First-principles data

PBE predicts that substitutional zirconium on the titanium site (ZrTi) in trigonal TiWCN in P3m1, #156 (x_Zr = 25%) has a DOS within ~0.4 eV of E$_F$ of 0.305 states/eV per atom, a spin polarisation in the vicinity of the Fermi level of -7.05 %, a net magnetic moment of the simulation cell (spin only) of 3.354 μ_B and a largest on-site spin moment of 0.634 μ_B.
rev-vdW-DF2 predicts that I substituting for S in AlPS4 in I222 (4.17% I) has a largest on-site spin moment of 0.208 μ_B.
r2SCAN gives the (100) surface of tetragonal GaAl$_2$SbAs$_2$ in I$\bar{4}$m2, #119 (thickness t = 4.2 Å) a CBM depth below vacuum of 3.79 eV.
PBE predicts that polar orthorhombic hafnium dioxide in Pca2$_1$, #29 has a lattice parameter along the a axis of 5.268 Å, a lattice parameter b of 5.048 Å and a c of 5.079 Å.
HSE06 predicts that a neutral silicon-on-germanium antisite defect (SiGe) in trigonal GeSi$_3$ in P3m1, #156 (36-atom simulation cell) (remark: doubtful: the step to a band edge, which was taken from another method's bands, may not hold here) has a computed largest spacing between adjacent energy levels near the Fermi level of 1.126 eV and a computed energy gap between occupied and unoccupied states of 1.126 eV.
PBE predicts that the (0001) surface of hexagonal lutetium(III) oxide (thickness t = 17.3 Å) has an ionization energy of 6.59 eV.
PET-OMat-S (machine-learned potential) predicts that the (110) surface of orthorhombic FeCoPd$_2$ in Pmmm, #47 (thickness t = 6.6 Å) has a surface formation energy of 1.59 J/m2.
PBE+D3(BJ) predicts that rhombohedral KRbSn$_2$O$_3$ in R$\bar{3}$m, #166 has an enthalpy of formation of -1.50 eV per atom.
PBE gives the (001) surface of monoclinic Sn$_4$Ge$_3$ in C2/m, #12 (thickness t = 6.2 Å) a nearest-neighbor distance averaged over all atoms of 2.852 Å, a film thickness (nucleus to nucleus) of 3.781 Å and a minimum distance between any two atoms of 2.816 Å.
PBE predicts that Ni3Sn4 in C2/m has a DOS within ~0.2 eV of E$_F$ of 0.382 states/eV per atom.
PW91 predicts that a neutral arsenic-on-antimony antisite defect (AsSb) (site 1 of 3) in monoclinic In$_5$GaAs$_3$Sb$_3$ in Pm, #6 (24-site supercell, all Δμ = 0 relative to the elemental phases) (remark: doubtful: it includes the strain energy of another functional's geometry) has a defect formation enthalpy ΔH$_f$ of -0.53 eV.
PBEsol predicts that PbCdHgSn2S5 in I4mm has a cell volume per atom of 23.5 Å^3/atom.
PBE predicts that substitutional iodine on the tellurium site (ITe) (next to 6 Ge) in trigonal Sc$_2$Ge$_2$Te$_5$ in P$\bar{3}$m1, #164 (on 1 of 20 sublattice sites) has a computed largest spacing between adjacent energy levels near the Fermi level of 0.710 eV and a computed energy gap between occupied and unoccupied states of 0.000 eV.
PBEsol gives the (110) surface of tetragonal HfTiN$_2$ in P4/mmm, #123 (thickness t = 8.8 Å) a nearest-neighbor distance averaged over all atoms of 2.101 Å, a film thickness (nucleus to nucleus) of 6.697 Å and a minimum distance between any two atoms of 2.000 Å.
PW91 gives monoclinic Si$_3$Ge$_2$C in Pm, #6 (remark: doubtful: it includes the strain energy of another functional's geometry) a ΔH$_{mix}$ relative to SiGe (Pm) and SiC (Pm) of 148.4 meV per atom.
MACE-MPA-0 (machine-learned potential) predicts that tetragonal SnS$_2$ (tin(IV) sulfide) in I$\bar{4}$2d, #122 has an enthalpy of formation of -0.32 eV per atom. In experiments on SnS2 (P-3m1), the formation enthalpy is -167.4 kJ/mol (298 K).
r2SCAN predicts that a neutral Th vacancy in ThFe2CSi in Cmcm (30-atom cell) (remark: doubtful) has a DOS within ~0.4 eV of E$_F$ of 0.567 states/eV per atom, a spin polarisation in the vicinity of the Fermi level of -5.88 %, a net magnetic moment of the simulation cell (spin only) of 1.505 μ_B and a largest on-site spin moment of 2.009 μ_B.
PBE gives TiSnS4 in Imma a lattice parameter along the a axis of 6.982 Å, a lattice parameter b of 7.424 Å, a c of 10.38 Å, a volumetric mass density of 3.641 g/cm^3, a nearest-neighbor distance averaged over all atoms of 2.482 Å and a Ti–neighbour distance averaged over the 6 closest atoms of 2.461 Å.
PBEsol0 predicts that monoclinic Sb$_4$SeS$_3$I$_4$ in Pm, #6 (remark: doubtful: it includes the strain energy of another functional's geometry) has a ΔH$_{mix}$ relative to SbSI (P21/m) and SbSeI (P21/m) of 1.104 meV per atom.
PBE gives substitutional niobium on the zirconium site (NbZr) in orthorhombic ZrP$_2$ (zirconium diphosphide) in Pnma, #62 (on 1 of 8 sublattice sites) a substitutional energy of 1.39 eV.
LDA predicts that the (001) surface of rutile vanadium(IV) oxide in P4$_2$/mnm, #136 (thickness t = 4.1 Å) has a DOS within ~0.2 eV of E$_F$ of 0.630 states/eV per atom.
HSE06@PBE predicts that a neutral Si-on-Ge antisite (site 4 of 5) in SiGe in Imm2 (50-atom cell) has a computed largest spacing between adjacent energy levels near the Fermi level of 0.997 eV and a computed energy gap between occupied and unoccupied states of 0.997 eV. As measured, Si0.5Ge0.5 (alloy, amorphous) has an optical gap of 1.45 eV (film, hydrogenated a-Si,Ge:H, about 50 at.% Ge, glow discharge, Tauc plot).
PBE gives a neutral magnesium monovacancy (VMg) in rhombohedral MgZnO$_2$ in R$\bar{3}$m, #166 (28-atom simulation cell) an average nearest-neighbor outward relaxation at the defect site of 0.188 Å and a maximum atomic displacement in the host lattice of 0.191 Å.
PBEsol predicts that the (110) surface of CsK3 in P4/mmm (11.3 Å film) has a surface formation energy of 0.10 J/m2.
rigid-ion Morse (force field) predicts that the (001) surface of high-temperature clinoenstatite (magnesium metasilicate) (thickness t = 5.0 Å) has a surface formation energy of 1.49 J/m2.
r2SCAN gives the (010) surface of PtCu5 in Cmmm (16.1 Å film) a surface formation energy of 1.78 J/m2.
HSE06@PBE gives the (010) surface of Ga2AlPAs2 in Cm (7.9 Å film) a computed E$_{gap}$ of 1.83 eV.
PBE gives trigonal KAlMo$_2$O$_8$ (potassium aluminium molybdate) in P$\bar{3}$m1, #164 a cell volume per atom of 16.6 Å^3/atom.
PBE gives rhombohedral Ga$_5$P$_3$As$_2$ in R3m, #160 a minimum optical phonon frequency ω$_{min}$ at the Γ point (imaginary modes negative) of 47.44 cm^-1.
PBEsol gives the (100) surface of orthorhombic TaNb$_3$S$_8$ in Cmmm, #65 (thickness t = 12.7 Å) a nearest-neighbor distance averaged over all atoms of 2.372 Å, a film thickness (nucleus to nucleus) of 12.03 Å and a minimum distance between any two atoms of 2.293 Å.
PBE predicts that a sheet of PbBi2Te4 has a hole effective mass m$_h$* harmonically averaged over directions of 0.601 m_e.
PBE gives substitutional germanium on the hafnium site (GeHf) (site 1 of 2) in tetragonal ZrHf$_3$O$_8$ in P$\bar{4}$m2, #115 (on 1 of 6 sublattice sites) a lattice parameter along the a axis of 3.971 Å, a c of 10.53 Å, a mean distance between the dopant and its 6 nearest neighbours of 1.959 Å and a per-atom volume change ΔV/V$_0$ of -2.888 %.